* Eu3P6Si4 (P2_1/m): r2SCAN meta-GGA crystal density 4.44 g/cm³, energy above the lowest-energy combination of other phases 24 meV atom⁻¹, cohesive energy 4.27 eV per atom, density of states at the Fermi level 0.24 per eV per atom
* Sr2Ti3O8 (C2/m): r2SCAN meta-GGA crystal density 4.29 g/cm³, energy above the lowest-energy combination of other phases 46 meV atom⁻¹, cohesive energy 6.48 eV per atom
* GeO4Sn (P2/c): r2SCAN meta-GGA crystal density 6.77 g/cm³, energy above the lowest-energy combination of other phases 35 meV atom⁻¹, cohesive energy 4.89 eV per atom
* HfRu2Ti (P4/mmm): r2SCAN meta-GGA crystal density 11.37 g/cm³, energy above the lowest-energy combination of other phases 30 meV atom⁻¹, cohesive energy 6.73 eV per atom, density of states at the Fermi level 0.19 per eV per atom
* Hg2Cd2ZnSe5 (I-4m2): r2SCAN+rVV10 crystal density 6.60 g/cm³, energy above the lowest-energy combination of other phases 23 meV atom⁻¹, cohesive energy 2.47 eV per atom
* orthorhombic thulium cobaltite: r2SCAN+U crystal density 9.22 g/cm³, energy above the lowest-energy combination of other phases 1 meV atom⁻¹
* ThCN (C2/m): r2SCAN meta-GGA crystal density 8.42 g/cm³, energy above the lowest-energy combination of other phases 30 meV atom⁻¹, cohesive energy 7.26 eV per atom
* N2Sr2Zn (I4/mmm): r2SCAN meta-GGA crystal density 4.70 g/cm³, energy above the lowest-energy combination of other phases -142 meV atom⁻¹, cohesive energy 3.64 eV per atom
* CaMo2O4 (Fd-3m): r2SCAN+U crystal density 5.15 g/cm³, energy above the lowest-energy combination of other phases 34 meV atom⁻¹
* MgMnN2 (R-3m): r2SCAN meta-GGA crystal density 4.89 g/cm³, energy above the lowest-energy combination of other phases -163 meV atom⁻¹
* LiNi2O4 (P4_332): r2SCAN+U crystal density 4.82 g/cm³, energy above the lowest-energy combination of other phases -11 meV atom⁻¹
* La4BiTe3 (I4/mmm): r2SCAN meta-GGA crystal density 6.82 g/cm³, energy above the lowest-energy combination of other phases 0 meV atom⁻¹, cohesive energy 4.82 eV per atom, density of states at the Fermi level 0.59 per eV per atom